With HSE, we obtain for the zinc aluminum sulfide Zn2Al2S5 (P2_1, monoclinic) a mean atomic volume of 21 Å³ per atom.
Calculations on the lanthanum copper zinc antimonide La16Cu15ZnSb32 (I-42m, tetragonal) with r²SCAN yield a crystal density of 7.35 g/cm³, an energy above the convex hull of competing phases of -1 meV atom⁻¹, a cohesive energy of 4.03 eV atom⁻¹ and a DOS at EF of 0.29 per eV per atom.